Calculations on CoAl(10-10) surface in R-3m (slab thickness = 3.9 Å) with PBE yield a work function Φ of 4.0 eV. With r2SCAN+rVV10, we obtain for Zn incorporated on the Ga sublattice (Zn_Ga) in a sheet of GaAlO3 (1/7 substitution) a computed largest spacing between adjacent energy levels near the Fermi level of 2.644 eV and a computed energy separation between the highest filled and lowest empty states of 0.000 eV.